* (010) Cd3Se2S surface in No. 9, terminated by Cd2SeS over Cd2SeS, from the bulk band edges: HSE06 E_vac − E_VBM 6.4 eV